Calculated properties

the gas-phase dissociative ionization e⁻ + MeSO3H → CH3SO2⁺ + OH + 2 e⁻, parent molecule: methanesulfonic acid by r²SCAN-D4//ωB97X-D3(BJ) (remark: not checked against measurements) -> thermodynamic threshold (T = 0 K) 12.36 eV